DFT results

Within r2SCAN+rVV10, BuSH adsorbed on hydroxylated monoclinic ZrO2(-111), with 4.5 bridging OH per nm² (undissociated, 0.75 molecules/nm²) (remark: at best metastable, as a reacted form is lower in r2SCAN+rVV10; a bond of the surface opens) is found to have a shortest interfacial S-Zr bond, adsorbate S to substrate Zr of 2.83 Å, a shortest S-H···O hydrogen bond length, from adsorbate H to acceptor O of 1.67 Å, a largest Δd(S-H) on adsorption of 0.061 Å and a largest Δd(S-C) on adsorption of 0.012 Å.